Simulation summary

1. β-Si3N4(0001), surface coverage 6.0 NH2 nm⁻² and 6.0 NH nm⁻², reaction N-Hf(NMe2)3* + NH3 → N-Hf(NH2)(NMe2)2* + HNMe2 (co-reactant's ligand exchange; following N-H* + Hf(NMe2)4 → N-Hf(NMe2)3* + HNMe2; the grafted Hf is bonded to one NH and one NH2 of the surface), surface cell area 1.50 nm²: r2SCAN+rVV10 (remark: this method missed its lab check on barriers) activation barrier (from the adsorbed state) 0.93 eV, transition-state energy (relative to the separated reactants) 0.19 eV, reverse barrier (from the adsorbed products) 0.38 eV
2. 4H-CSi (P6_3mc), H_i-Ti_Si, 4H polytype, charge -1, Cs symmetry, local vibrational mode: the highest of 3, mainly a stretch of Ti-H: r2SCAN meta-GGA isotope shift of the harmonic wavenumber (D in place of the defect's H) -486.2 cm-1, harmonic H/D wavenumber ratio (D in place of the defect's H) 1.394